According to rev-vdW-DF2, a 2D sheet of NbWS₃Se has a density of states within about 0.4 eV of the Fermi level of 0.430 states/eV per atom.
At the DFT-HSE06 level, the (100) face of FeRhCu₂ (I-4m2, tetragonal) (film 3.7 angstroms in thickness) shows a net magnetic moment of 1.09 μB per atom.
According to r²SCAN+rVV10, Ti_Cr⁰ in Ti₄CrCN₄ (R-3m, rhombohedral) (supercell size: 40 atoms) has a density of states within about 0.4 eV of the Fermi level of 0.374 states/eV per atom, a spin polarisation near the Fermi level of -3.83 %, a net spin moment of the cell of 5.685 μB and a largest spin moment on one atom of 2.296 μB.
At the DFT (LDA) level, Co₃NiSe₄S₄ (C2/m, monoclinic) shows a density of states within about 0.4 eV of the Fermi level of 0.678 states/eV per atom.
According to DFT-PBEsol, Hg_In in Ba₃SmInS₆ (R-3c, rhombohedral) (1 of 4 replaced) has a lattice constant a of 11.94 Å, a lattice constant c of 13.89 Å, a mean distance from the doped site to its 6 nearest neighbours of 2.678 Å and a change in volume per atom of -0.152 %.
At the DFT-r2SCAN level, Nb_Ta in Ta₂V₂C₃ (P-1, triclinic) (1 of 10 replaced) shows a substitution energy of 0.07 eV.
At the DFT-PBEsol level, a (11-20)-oriented film of MgZn₂P₂ (~8 Å thick, indexed on the ordered crystal's axes, outermost Zn replaced by Be) shows a mean distance to the nearest neighbour of 2.277 Å, a height between the outermost atoms of 5.907 Å and a distance from a replaced site to the nearest atom of the rest of the film of 2.151 Å.
At the PBEsol+SOC level, the (010) surface of U2SbAsSe2 (P21/m) (8.0 Å film) shows a work function of 4.09 eV.
At the DFT-PBEsol level, V_Co⁰ in Ru₂CoNi₃Al₆ (P3m1, trigonal) (supercell size: 48 atoms) shows a density of states within about 0.4 eV of the Fermi level of 0.487 states/eV per atom.
According to TASK, the (110) face of MgScNi (P4/mmm, tetragonal) (film 9.0 angstroms in thickness) has a density of states within about 0.2 eV of the Fermi level of 0.569 states/eV per atom.
According to BEEF-vdW, Cd₄ZnSe₂Te₃ (Imm2, orthorhombic) has a computed band gap of 0.56 eV.
At the PBEsol+SOC level, the (111) face of Ta₂Co₆B (Fm-3m, cubic) (film 4.2 angstroms in thickness) shows a net magnetic moment of 0.32 μB per atom.